## first intermediate of F⁻ attack on the Hf-O bond of the HfO2 cluster model Hf(OH)3-OHf(OH)3 in aqueous solution, 2 further explicit waters, etchant at 1 mol/L, a path on which the metal first binds the new group; at this point: with the bond whole and a new group other than water on the metal
B3LYP-D4/C-PCM results
Hf–O(leaving group) distance: 2.025 Å
length of the new Hf-F bond: 2.040 Å
angle of the new bond relative to the bond to the leaving group: 158 °